DFT results

We ran r²SCAN+U shifted to the HSE06 gap on MgNiTe2O6 [#15] and found that its onset of direct absorption at 1 per μm is 4.07 eV, its theoretical onset above band gap is 0.26 eV, its onset of direct absorption at 10 per μm is 4.38 eV, its direct absorption at 589 nm is 0.00 per μm and its efficiency of an ideal solar cell 0.5 μm thick by direct absorption is 0.0 %. We ran r²SCAN on Pt12Mg3Ge [#123] and found that its wavelength (dip in reflectance) is 700 nm and its reflectance (dip in reflectance) is 60 %. When AuRuLa2 [#10] is calculated with r²SCAN, the reflectance (450 nm) is 54 %, the reflectance (550 nm) is 57 %, the reflectance (633 nm) is 59 % and the reflectance (650 nm) is 59 %. We ran r²SCAN on PtCaBaO3 [#12] and found that its theoretical least direct gap is 1.31 eV and its theoretical band gap with spin-orbit coupling is 1.10 eV. We ran r²SCAN on Rh4Ni5Co2 [#12] and found that its field gradient Vzz (Co) is 2.00 ×10²¹ V/m², its field gradient's asymmetry (Co) is 0.42, its quadrupole coupling size (Co) is 20.3 MHz and its highest NQR line (Co) is 4.27 MHz. When TiZr3Sb2P2 [#156] is calculated with r²SCAN, the states at the Fermi level per eV per atom of its element (Zr 4d) is 0.47, the states at the Fermi level per eV per atom of its element (Ti 3d) is 0.58, the states at the Fermi level per eV per atom of its element (Sb 5s) is 0.006, the states at the Fermi level per eV per atom of its element (Sb 5p) is 0.046 and the states at the Fermi level per eV per atom of its element (P 3p) is 0.024. We ran r²SCAN on AuMg3 [#165] and found that its interband ε2 (0.5 eV) is 53, its interband ε2 (0.75 eV) is 36, its interband ε2 (1 eV) is 31, its interband ε2 (1.25 eV) is 33, its interband ε2 (1.5 eV) is 36 and its interband ε2 (2 eV) is 22. When BiBaAs2 [#12] is calculated with r²SCAN+rVV10, the shear modulus is 22.3 GPa, the Young's modulus is 55.5 GPa, the Poisson ratio is 0.25, the density is 6.75 g/cm³, the hydrostatic bulk modulus is 36.3 GPa and the universal anisotropy index is 0.62. When NbFeRbSe3 [#11] is calculated with r²SCAN shifted to the HSE06 gap, the refractive index at long wavelengths is 3.47, the electronic permittivity is 12.0, the refractive index at 589 nm is 2.85, the birefringence at long wavelengths is 1.357, the birefringence at 589 nm is 0.208 and the onset of direct absorption at 1 per μm is 0.74 eV. When C10H16Cl2N4O8 [P-1] is calculated with r²SCAN+rVV10, the elastic constant (C11) is 20.4 GPa, the elastic constant (C12) is 17.2 GPa, the elastic constant (C13) is 17.0 GPa, the elastic constant (C22) is 29.1 GPa, the elastic constant (C23) is 10.8 GPa and the elastic constant (C33) is 41.7 GPa. When ordered W0.5Mo0.5Rh [#25] is calculated with r²SCAN, the nearest neighbours (Mo–Rh) is 2.70 Å and the nearest neighbours (W–Rh) is 2.70 Å. When MnVP4O14 [#1] is calculated with r²SCAN+U, the magnetisation is 0.18 T. When ZnLaSi [#194] is calculated with r²SCAN, the bulk modulus is 81 GPa. When Y6C2SeS3 [#12] is calculated with r²SCAN, the elastic constant (C46) is -8.8 GPa. We ran r²SCAN on clinopyroxene MgCaGe2O6 and found that its formation energy is -2.46 eV/atom. When Zn7Pd2Zr3 [#166] is calculated with r²SCAN, the site moments (Pd) is 0.03 μB. When BeCu2GeTe4 [#82] is calculated with r²SCAN+rVV10, the elastic constant (C16) is 0.1 GPa. We ran r²SCAN on Sc2PdGa8 [P4/mmm] and found that its electrons per atom (filled shells, Sc 3d) is 2.1, its band centre from the Fermi level (filled shells, Sc 3d) is -2.42 eV, its electrons per atom (filled shells, Pd 4d) is 9.2, its band centre from the Fermi level (filled shells, Pd 4d) is -4.62 eV, its electrons per atom (filled shells, Ga 4s) is 1.1 and its band centre from the Fermi level (filled shells, Ga 4s) is -6.66 eV. When TlGeVBr6 [#149] is calculated with r²SCAN+U+rVV10 shifted to the HSE06 gap, the refractive index at long wavelengths is 2.24, the electronic permittivity is 5.02, the refractive index at 589 nm is 1.93, the birefringence at long wavelengths is 0.190, the birefringence at 589 nm is 0.464 and the onset of direct absorption at 1 per μm is 1.58 eV. We ran r²SCAN on YSc4Si4 [P212121] and found that its nearest neighbours (Si–Si) is 2.46 Å, its nearest neighbours (Sc–Si) is 2.70 Å and its nearest neighbours (Y–Si) is 2.90 Å. We ran r²SCAN+rVV10 on Ba4PI2Br [P2/m] and found that its theoretical band gap with spin-orbit coupling is 0.00 eV. When Rh2La2H5 [#74] is calculated with r²SCAN, the absorption of a small sphere in water (400 to 700 nm) is 22 μm²/μm³ and the absorption of a small sphere in water (700 to 1350 nm) is 14 μm²/μm³. When Ta2Ba3Se8 [#3] is calculated with r²SCAN+rVV10, the electron effective mass is 0.50 m_e. We ran r²SCAN+rVV10 on PaPbCsS4 [#74] and found that its electrons per atom (filled shells, Cs 5p) is 6.0, its band centre from the valence band top (filled shells, Cs 5p) is -7.68 eV, its electrons per atom (filled shells, Pb 6s) is 1.9, its band centre from the valence band top (filled shells, Pb 6s) is -6.69 eV, its electrons per atom (filled shells, Pb 6p) is 1.4 and its electrons per atom (filled shells, Pa 6d) is 2.7.